Q: What does r2SCAN give for CdZnSnO4 [P2/m]?
A: The median of the energy distribution of optical transitions is 8.525 eV.

Task: estimate the r2SCAN result for InAlGe2O7 [C2/m].
Answer: median of the energy distribution of optical transitions 10.86 eV